Calculated properties

We ran r2SCAN+D3(BJ) on S substituting for P (next to 3 P) in P2Se in P21/m (1 in 16) and found that its cell length a is 5.353 angstrom, its cell parameter along the b axis is 3.368 angstrom, its length of lattice vector c is 7.436 angstrom, its doped-site bond distance d_avg, averaged over the 3 nearest neighbours is 2.427 angstrom and its change in cell volume per atom is 0.804 %.
When Rh substituting for Ta in M-type GdTaO4 in C2/c (1 in 4) is calculated with GGA-PBEsol, the cell length a is 6.920 angstrom, the cell parameter along the b axis is 10.97 angstrom, the length of lattice vector c is 5.041 angstrom, the doped-site bond distance d_avg, averaged over the 4 nearest neighbours is 1.910 angstrom and the change in cell volume per atom is -0.496 %.
When NiFe2Mn in I4/mmm, tetragonal is calculated with GGA-PBEsol (remark: doubtful), the cell length a is 3.455 angstrom, the length of lattice vector c is 7.150 angstrom, the density is 8.770 g/cc, the average nearest-neighbor distance ⟨dNN⟩ is 2.443 angstrom and the shortest interatomic distance d_min is 2.443 angstrom.
When a Zn atom occupying a Mg lattice site (Zn_Mg) in normal spinel Al2MgO4 (on 1 of 8 sublattice sites) is calculated with r²SCAN, the cell length a is 8.084 angstrom, the doped-site bond distance d_avg, averaged over the 4 nearest neighbours is 1.945 angstrom and the change in cell volume per atom is -0.023 %.